Calculated properties

Formula & Space group & Case & Theory & Remark & Result \\
\hline
unsupported 8-cation-layer (011) slab cleaved from ferroelectric o-HfO$_{2}$ (Pca21) & - & polar axis along c, 1 HF adsorbed on each surface per 37 Å² cell & one-shot HSE06 on r2SCAN+rVV10 orbitals and geometries & this method missed its lab check; it may have no barrier to the lower form; sensitive to the arrangement of H; only metastable; the k-mesh can miss a band edge & ionization energy from the bulk VBM at the positive polar surface 7.75 eV; ionisation energy from the bulk band edge (polarisation's negative face) 10.01 eV \\
AlH$_{2}$Br adsorbate on Al-terminated γ-TiAl (110) & - & - & r2SCAN+rVV10//rev-vdW-DF2 & the same calculation in rev-vdW-DF2 missed its lab check on binding energies; a bond is so stretched that an adsorbate may be little more than its pieces; the slab's lower magnetic state isn't used & Gibbs adsorption energy within the harmonic approximation at 200 °C and 10 Pa -1.09 eV; Gibbs adsorption energy within the harmonic approximation at 300 °C and 10 Pa -0.82 eV; Gibbs adsorption energy within the harmonic approximation at 400 °C and 10 Pa -0.56 eV \\
amorphous indium gallium zinc oxide with an atomic ratio of In:Ga:Zn = 5:1:6 & - & H atom (of a hydroxyl; nearest O at 0.971 and 2.42 Å; its O has In at 2.15 Å (which has 6 O), In at 2.19 Å (6 O), In at 2.37 Å (5 O)) at interstitial H (charge +1; as a hydroxyl; nearest metals In at 2.6 Å, In at 2.6 Å, In at 2.7 Å, In at 2.8 Å and Zn at 3.5 Å) & LAK on r2SCAN geometries & such values missed their lab check, which had only other elements; a learned potential made the glass; includes a lasting rearrangement of the glass & ²H quadrupole coupling constant C_Q 0.286 MHz; quadrupolar asymmetry parameter η$_{Q}$ 0.01 \\
a stack of monoclinic ZrO2(010) between TiN(001) electrodes & - & - & LAK & one small model of the interface & Bader electron transfer from oxide to electrode per interface area -0.93 per nm² \\
amorphous InGaZnO4 & - & O atom (bonded to 1 In, 1 Ga and 1 Zn; 3.19 Å from the defect) at interstitial H (charge -1; as H on metal; nearest metals In at 1.8 Å, In at 2.0 Å, Ga at 3.0 Å, Ga at 3.0 Å and In at 3.1 Å) & r²SCAN & such values missed their lab check; a learned potential made the glass; usually not the lowest form at this charge; includes a lasting rearrangement of the glass & electric quadrupole coupling constant C_Q of the O-17 nucleus 3.94 MHz; quadrupolar asymmetry parameter η$_{Q}$ 0.65 \\
Si & Fd-3m & in shear on (110) along [001], other stresses relaxed & GGA-PBEsol & the same calculation in r2SCAN missed its lab check & ideal shear strength τ$_{max}$ (first peak of true stress vs. strain) 15.3 GPa \\
gas-phase formation of the bare B⁺ ion via e⁻ + B(CF$_{3}$) → B⁺ + CF$_{3}$ + 2e⁻ & - & - & ωB97M-V//ωB97X-D3(BJ) & not checked against measurements & 0 K thermochemical threshold energy 11.70 eV \\
SiCl$_{2}$F_ads → SiCl$_{2}$_ads + F_ads on silicon-terminated TaSi$_{2}$(10-12) & - & - & harmonic transition-state theory on optB88-vdW//rev-vdW-DF2 & the same calculation in rev-vdW-DF2 missed its lab check on barriers; the saddle has no imaginary mode on a rigid slab & log10(k$_{f}$/s⁻¹) at 200 °C 9.5; log10(k$_{f}$/s⁻¹) at 300 °C 10.0; log10(k$_{f}$/s⁻¹) at 400 °C 10.4 \\